DFT results

Ge1 Si7 (P-43m, cubic); r2SCAN meta-GGA; mean sound velocity (Debye average) 5.46 km s⁻¹; max. P-wave velocity V_P over all directions 8.57 km s⁻¹; slowest speed of sound in any crystal direction 4.35 km s⁻¹; characteristic acoustic impedance of the polycrystalline material 22.4 MRayl; minimum lattice thermal conductivity at 300 K (Cahill model) 1.09 W/(m K)